According to r2SCAN meta-GGA, FeMn₂CrN (P4/mmm) has an interband ε2 (0.5 eV) of 41, an interband ε2 (0.75 eV) of 26, an interband ε2 (1 eV) of 27, an interband ε2 (1.25 eV) of 23, an interband ε2 (1.5 eV) of 18 and an interband ε2 (2 eV) of 18.
According to r2SCAN meta-GGA, TiMnP (P-62m) has an interband ε2 (3 eV) of 14 and an interband ε2 (5 eV) of 8.8.
According to r2SCAN meta-GGA, Sc₈OSe₄S₃ (R3̄m) has an interband ε2 (3 eV) of 3.1 and an interband ε2 (5 eV) of 6.5.
According to r2SCAN meta-GGA, Pt₇Sr₃Si₂ (R3̄m) has an interband ε2 (0.5 eV) of 57, an interband ε2 (0.75 eV) of 43, an interband ε2 (1 eV) of 40, an interband ε2 (1.25 eV) of 38, an interband ε2 (1.5 eV) of 25 and an interband ε2 (2 eV) of 11.